With PET-OMat-S (machine-learned potential), we obtain for LaTaC2 (R-3m) an isotropic shear modulus μ (Hill approximation) of 110.7 GPa, a VRH-averaged elastic modulus E of 274.6 GPa, a c11 of 295.5 GPa, a c12 of 88.33 GPa, a c13 of 115.1 GPa and a c33 of 378.3 GPa.
Calculations on Ga3AlSb2As2 (Pm) with GGA-PBEsol yield an isotropic shear modulus μ (Hill approximation) of 34.33 GPa, a VRH-averaged elastic modulus E of 86.43 GPa, a maximum phonon frequency at Γ (simulation cell) of 334.5 cm-1, a mixing enthalpy with respect to Pm Ga3AlAs4 and Pm Ga3AlSb4 of 19.27 meV atom⁻¹, a polycrystalline Poisson's ratio ν (Hill average) of 0.259 and a calculated Vickers hardness (empirical relation) of 5.184 GPa.
Calculations on Ga4NPSbAs (I-4) with PET-OMat-S (machine-learned potential) yield an isotropic shear modulus μ (Hill approximation) of 47.47 GPa, a VRH-averaged elastic modulus E of 117.6 GPa, a c11 of 123.0 GPa, a c12 of 49.71 GPa, a c13 of 54.39 GPa and a c33 of 111.2 GPa.
With LDA, we obtain for CsCl-type cesium iodide (Pm-3m) (at 2 GPa) an isotropic shear modulus μ (Hill approximation) of 14.14 GPa, a VRH-averaged elastic modulus E of 36.07 GPa, a c11 of 40.24 GPa, a c12 of 20.06 GPa and a c44 of 17.73 GPa. Experiment gives CsI (CsCl structure, Pm-3m) at ambient pressure a C11 of 24.6 GPa (298 K, adiabatic). Experiment gives CsI (CsCl type, Pm-3m) at ambient pressure a shear modulus of 7.37 GPa (286 K, Hill average of single-crystal elastic constants, ultrasonic pulse) and a C12 of 6.61 GPa (single crystal, 298 K, adiabatic). Experiment gives CsI (Pm-3m) at ambient pressure a C44 of 6.2 GPa (single crystal, 298 K, adiabatic). Experiment gives CsI (cubic, Pm-3m) at ambient pressure a Young's modulus of 18 GPa (293 K, polycrystal average from single-crystal data).
Calculations on Cd2Zn3STe4 (R3m) with GGA-PBEsol yield an isotropic shear modulus μ (Hill approximation) of 18.34 GPa, a VRH-averaged elastic modulus E of 48.77 GPa, a c11 of 72.10 GPa, a c12 of 33.98 GPa and a c13 of 31.94 GPa.
With optB88-vdW, we obtain for InGa2AlSb4 (P-42m) an isotropic shear modulus μ (Hill approximation) of 23.20 GPa, a VRH-averaged elastic modulus E of 58.64 GPa, a c11 of 63.28 GPa, a c12 of 30.02 GPa, a c13 of 30.42 GPa and a c33 of 63.87 GPa.
With GGA-PBEsol, we obtain for Na6Al2AsP3 (Cm) an isotropic shear modulus μ (Hill approximation) of 15.23 GPa, a VRH-averaged elastic modulus E of 38.40 GPa, a maximum phonon frequency at Γ (simulation cell) of 398.9 cm-1, a mixing enthalpy with respect to Ibam Na3AlAs2 and Ibam Na3AlP2 of 0.816 meV atom⁻¹, a polycrystalline Poisson's ratio ν (Hill average) of 0.260 and a longitudinal wave speed cL in a polycrystal of 4.623 km/s.
Calculations on SnZn3TeSe3 (Pm) with PET-MAD-S 1.6 (machine-learned potential) yield an isotropic shear modulus μ (Hill approximation) of 15.81 GPa, a VRH-averaged elastic modulus E of 42.03 GPa, a polycrystalline Poisson's ratio ν (Hill average) of 0.330, a longitudinal wave speed cL in a polycrystal of 3.412 km/s, a transverse acoustic velocity vT in polycrystalline form of 1.720 km/s and a Debye temperature derived from elastic moduli of 192.9 K.
Calculations on Cu2InBTe3Se (P1) with PET-MAD-S 1.6 (machine-learned potential) yield an isotropic shear modulus μ (Hill approximation) of 28.43 GPa, a VRH-averaged elastic modulus E of 73.55 GPa, a maximum phonon frequency at Γ (simulation cell) of 488.6 cm-1, a mixing enthalpy with respect to I-4 Cu2InBSe4 and I-4 Cu2InBTe4 of 11.91 meV atom⁻¹, a polycrystalline Poisson's ratio ν (Hill average) of 0.294 and a longitudinal wave speed cL in a polycrystal of 4.004 km/s.
With MACE-MPA-0+D3(BJ) (machine-learned potential), we obtain for CsCaBr2Cl (Cmmm) an isotropic shear modulus μ (Hill approximation) of 11.20 GPa, a VRH-averaged elastic modulus E of 28.67 GPa, a maximum phonon frequency at Γ (simulation cell) of 249.2 cm-1, a polycrystalline Poisson's ratio ν (Hill average) of 0.280, a longitudinal wave speed cL in a polycrystal of 3.226 km/s and a transverse acoustic velocity vT in polycrystalline form of 1.784 km/s.
With PET-OMAD-S (machine-learned potential), we obtain for Cu2PdZn4 (I4/mmm) an isotropic shear modulus μ (Hill approximation) of 40.48 GPa, a VRH-averaged elastic modulus E of 108.8 GPa, a c11 of 165.9 GPa, a c12 of 71.28 GPa, a c13 of 109.7 GPa and a c33 of 133.4 GPa.
Calculations on KLiO (I4/mmm) with GGA-PBEsol yield an isotropic shear modulus μ (Hill approximation) of 9.97 GPa, a VRH-averaged elastic modulus E of 26.90 GPa, a c11 of 44.21 GPa, a c12 of 26.07 GPa and a c13 of 17.86 GPa.
Calculations on TiWMo2Si8 (Pmmm) with PET-OMat-S (machine-learned potential) yield an isotropic shear modulus μ (Hill approximation) of 147.3 GPa, a VRH-averaged elastic modulus E of 349.4 GPa, a polycrystalline Poisson's ratio ν (Hill average) of 0.186, a longitudinal wave speed cL in a polycrystal of 7.642 km/s, a transverse acoustic velocity vT in polycrystalline form of 4.747 km/s and a Debye temperature derived from elastic moduli of 650.7 K.
Calculations on CaMgS2 (P4/mmm) with PET-MAD-S 1.6 (machine-learned potential) yield an isotropic shear modulus μ (Hill approximation) of 46.35 GPa, a VRH-averaged elastic modulus E of 113.2 GPa, an E − E(R-3m) of 54.71 meV atom⁻¹, a polycrystalline Poisson's ratio ν (Hill average) of 0.221, a longitudinal wave speed cL in a polycrystal of 7.066 km/s and a transverse acoustic velocity vT in polycrystalline form of 4.230 km/s.
With MACE-MPA-0 (machine-learned potential), we obtain for ordered GaP0.2As0.8 (I-4) an isotropic shear modulus μ (Hill approximation) of 37.48 GPa, a VRH-averaged elastic modulus E of 95.41 GPa, a c11 of 111.3 GPa, a c12 of 44.68 GPa, a c13 of 53.25 GPa and a c33 of 105.0 GPa.
Calculations on Ga5AlSb6 (P31m) with GGA-PBEsol yield an isotropic shear modulus μ (Hill approximation) of 30.20 GPa, a VRH-averaged elastic modulus E of 75.82 GPa, a c11 of 96.37 GPa, a c12 of 34.14 GPa, a c13 of 23.29 GPa and a c33 of 110.9 GPa.
Calculations on AlCoIrNi (Pmmm) with r²SCAN (remark: doubtful) yield an isotropic shear modulus μ (Hill approximation) of 78.96 GPa, a VRH-averaged elastic modulus E of 211.3 GPa, a polycrystalline Poisson's ratio ν (Hill average) of 0.338, a longitudinal wave speed cL in a polycrystal of 5.335 km/s, a transverse acoustic velocity vT in polycrystalline form of 2.639 km/s and a Debye temperature derived from elastic moduli of 381.7 K.
Calculations on Li2YLuSeS3 (Pm) with PET-OMat-S+D3(BJ) (machine-learned potential) yield an isotropic shear modulus μ (Hill approximation) of 34.08 GPa, a VRH-averaged elastic modulus E of 84.61 GPa, a polycrystalline Poisson's ratio ν (Hill average) of 0.241, a longitudinal wave speed cL in a polycrystal of 4.559 km/s, a transverse acoustic velocity vT in polycrystalline form of 2.662 km/s and a Debye temperature derived from elastic moduli of 326.3 K.
With SevenNet-l3i5 (machine-learned potential), we obtain for RuPd2NiGe2 (P-4m2) an isotropic shear modulus μ (Hill approximation) of 30.14 GPa, a VRH-averaged elastic modulus E of 85.02 GPa, a c11 of 170.1 GPa, a c12 of 139.3 GPa, a c13 of 147.9 GPa and a c33 of 253.6 GPa.
With PET-OMAD-S (machine-learned potential), we obtain for RbPSSe2 (Immm) an isotropic shear modulus μ (Hill approximation) of 4.04 GPa, a VRH-averaged elastic modulus E of 10.71 GPa, a polycrystalline Poisson's ratio ν (Hill average) of 0.325, a longitudinal wave speed cL in a polycrystal of 2.111 km/s, a transverse acoustic velocity vT in polycrystalline form of 1.075 km/s and a Debye temperature derived from elastic moduli of 116.6 K.
With MACE-MPA-0 (machine-learned potential), we obtain for CdIn2GeO6 (R3) an isotropic shear modulus μ (Hill approximation) of 55.76 GPa, a VRH-averaged elastic modulus E of 148.2 GPa, a c11 of 255.5 GPa, a c12 of 133.8 GPa, a c13 of 87.28 GPa and a c33 of 197.2 GPa.
Calculations on Th3P4-type Ti3N4 (I-43d) with PET-OMat-S (machine-learned potential) yield an isotropic shear modulus μ (Hill approximation) of 83.08 GPa, a VRH-averaged elastic modulus E of 209.7 GPa, a c11 of 242.5 GPa, a c12 of 99.23 GPa, a c44 of 91.74 GPa and a polycrystalline Poisson's ratio ν (Hill average) of 0.262.
Calculations on Sc3RuRh2 (P-3m1) with PET-OMAD-S (machine-learned potential) yield an isotropic shear modulus μ (Hill approximation) of 64.74 GPa, a VRH-averaged elastic modulus E of 168.4 GPa, a maximum phonon frequency at Γ (simulation cell) of 256.3 cm-1, a mixing enthalpy with respect to Pm-3m ScRh and Pm-3m ScRu of -34.26 meV atom⁻¹, a polycrystalline Poisson's ratio ν (Hill average) of 0.301 and a longitudinal wave speed cL in a polycrystal of 5.454 km/s.
Calculations on ordered In0.4Ga0.6P (R3m) with PET-OMAD-S (machine-learned potential) yield an isotropic shear modulus μ (Hill approximation) of 36.47 GPa, a VRH-averaged elastic modulus E of 93.48 GPa, a c11 of 125.3 GPa, a c12 of 46.14 GPa, a c13 of 39.03 GPa and a c33 of 143.0 GPa.
Calculations on FrCdCl3 (P63/mmc) with PET-MAD-S 1.6 (machine-learned potential) yield an isotropic shear modulus μ (Hill approximation) of 7.73 GPa, a VRH-averaged elastic modulus E of 20.25 GPa, a c11 of 31.45 GPa, a c12 of 12.74 GPa, a c13 of 7.39 GPa and a c33 of 42.11 GPa.
With PET-OMat-S (machine-learned potential), we obtain for MgZnHfTiN4 (P2/m) an isotropic shear modulus μ (Hill approximation) of 101.1 GPa, a VRH-averaged elastic modulus E of 258.5 GPa, a maximum phonon frequency at Γ (simulation cell) of 672.9 cm-1, a polycrystalline Poisson's ratio ν (Hill average) of 0.279, a longitudinal wave speed cL in a polycrystal of 6.753 km/s and a transverse acoustic velocity vT in polycrystalline form of 3.740 km/s.
With r²SCAN, we obtain for BaPdP (P63/mmc) an isotropic shear modulus μ (Hill approximation) of 30.03 GPa, a VRH-averaged elastic modulus E of 79.20 GPa, a c11 of 125.3 GPa, a c12 of 75.52 GPa, a c13 of 38.34 GPa and a c33 of 110.9 GPa.
Calculations on RbBrF (I4/mmm) with PET-MAD-S 1.6 (machine-learned potential) yield an isotropic shear modulus μ (Hill approximation) of 9.45 GPa, a VRH-averaged elastic modulus E of 24.93 GPa, a c11 of 34.43 GPa, a c12 of 14.59 GPa, a c13 of 11.84 GPa and a c33 of 68.04 GPa.
Calculations on Be2ZnSe2Te (I-4m2) with PET-OMat-S (machine-learned potential) yield an isotropic shear modulus μ (Hill approximation) of 37.50 GPa, a VRH-averaged elastic modulus E of 93.04 GPa, a c11 of 115.9 GPa, a c12 of 19.59 GPa, a c13 of 42.51 GPa and a c33 of 96.96 GPa.
Calculations on Bi3O4Br (P4/mmm) with GGA-PBEsol yield an isotropic shear modulus μ (Hill approximation) of 34.94 GPa, a VRH-averaged elastic modulus E of 89.40 GPa, a c11 of 148.3 GPa, a c12 of 83.59 GPa and a c13 of 32.74 GPa.
With PET-OMAD-S (machine-learned potential), we obtain for SrCa2Ga (P4mm) an isotropic shear modulus μ (Hill approximation) of 12.59 GPa, a VRH-averaged elastic modulus E of 31.56 GPa, a c11 of 38.16 GPa, a c12 of 12.83 GPa, a c13 of 16.69 GPa and a c33 of 25.27 GPa.
Calculations on Sr2PtSe (R-3m) with PET-OMat-S+D3(BJ) (machine-learned potential) yield an isotropic shear modulus μ (Hill approximation) of 24.91 GPa, a VRH-averaged elastic modulus E of 63.04 GPa, a c11 of 76.26 GPa, a c12 of 24.89 GPa, a c13 of 32.42 GPa and a c33 of 71.43 GPa.